Calculated properties

1. Hf2Mn3Ir (R-3m), spins 120° order: LDA net magnetic moment 0.00 μB per atom
2. Al2Ni (C2/m), +1.5% biaxial strain in the (100) plane, other dimensions held: LDA density of states within about 0.2 eV of the Fermi level 0.408 states/eV per atom, energy relative to the unstrained cell 5.105 meV/atom, mean in-plane stress, positive in tension 4.051 GPa
3. NbScP2 (P4/mmm): r2SCAN volume 17.2 Å³ per atom
4. Al3Co3Nb2TaLi3 (Cc): SevenNet-0 (machine-learned potential) transverse speed of sound in a polycrystal 2.042 km/s, elastic Debye temperature 288.3 K
5. AlZnNi4Ti2 (P-3m1), -1.2% uniaxial strain along [1-100]: r2SCAN density of states within about 0.2 eV of the Fermi level 0.751 states/eV per atom, energy relative to the unstrained cell 1.110 meV/atom, uniaxial stress, positive in tension -2.237 GPa
6. Ir3Se2Te4 (C2/m), -0.75% uniaxial strain along [100]: v2-sregTM density of states within about 0.2 eV of the Fermi level 0.183 states/eV per atom
7. Au2LaSi2 (P4/nmm), on the lattice of UAu2Si2: HSE06 density of states within about 0.2 eV of the Fermi level 0.239 states/eV per atom
8. ordered Sn0.5Si0.5O2 (P312): PBEsol volume 19.5 Å³ per atom